compound; system; functional; remark; result
a-InGaO (In:Ga = 1:2); O atom (neighbours Ga at 1.92 Å (which has 4 O), In at 2.11 Å (5 O), In at 2.14 Å (6 O), Ga at 2.23 Å (6 O)), pristine structure from quench run 2, 1 eV line broadening, absolute energy scale set by the measured peak of ZnO; LAK with a full core hole on r²SCAN geometries; "such values missed their lab check; a learned potential made the glass"; "onset energy of the oxygen K-edge NEXAFS spectrum at the 0.25 Mb level 532.26 eV; centre of gravity of the oxygen K-edge X-ray absorption spectrum over 528–548 eV 538.73 eV; 1st peak energy in O K-XANES (of 3 peaks) 533.8 eV; O K-edge absorption peak energy (2nd of 3 peaks) 538.3 eV; position of the 3rd of 3 oxygen K-edge X-ray absorption peaks 545.0 eV"
amorphous InGaZnO4 of low density (5.24 g/cm³); O atom (neighbours Zn at 1.95 Å (which has 4 O), In at 2.08 Å (5 O), In at 2.13 Å (5 O)), defect-free, quenched sample 8, 1 eV broadening, energy scale calibrated to ZnO's measured peak; r²SCAN with half a core hole; "such values missed their lab check; a learned potential made the glass"; "onset energy of the oxygen K-edge NEXAFS spectrum at the 0.25 Mb level 531.35 eV; centre of gravity of the oxygen K-edge X-ray absorption spectrum over 528–548 eV 538.42 eV; 1st peak energy in O K-XANES (of 3 peaks) 533.6 eV; O K-edge absorption peak energy (2nd of 3 peaks) 536.1 eV; position of the 3rd of 3 oxygen K-edge X-ray absorption peaks 544.2 eV"
amorphous Ga-Zn oxide (Ga:Zn = 1:1); O atom (neighbours Ga at 1.83 Å (which has 4 O), Zn at 1.94 Å (4 O), Zn at 1.99 Å (4 O)), defect-free, quenched sample 7, 1 eV broadening, energy scale calibrated to ZnO's measured peak; r²SCAN with a full core hole; "such values missed their lab check; a learned potential made the glass"; "onset energy of the oxygen K-edge NEXAFS spectrum at the 0.25 Mb level 532.23 eV; centre of gravity of the oxygen K-edge X-ray absorption spectrum over 528–548 eV 538.52 eV; 1st peak energy in O K-XANES (of 2 peaks) 534.6 eV; O K-edge absorption peak energy (2nd of 2 peaks) 540.9 eV"
amorphous InGaZnO_x (In/Ga/Zn molar ratio 1/4/1); O atom (neighbours Ga at 1.80 Å (which has 4 O), In at 2.07 Å (6 O), Zn at 2.09 Å (5 O)), pristine structure from quench run 7, 1 eV line broadening, absolute energy scale set by the measured peak of ZnO; r²SCAN with half a core hole; "such values missed their lab check; a learned potential made the glass"; "onset energy of the oxygen K-edge NEXAFS spectrum at the 0.25 Mb level 531.83 eV; centre of gravity of the oxygen K-edge X-ray absorption spectrum over 528–548 eV 539.04 eV; 1st peak energy in O K-XANES (of 5 peaks) 533.7 eV; O K-edge absorption peak energy (2nd of 5 peaks) 535.7 eV; position of the 3rd of 5 oxygen K-edge X-ray absorption peaks 537.2 eV; energy of the 4th of 5 peaks in the oxygen K-edge X-ray absorption spectrum 539.9 eV"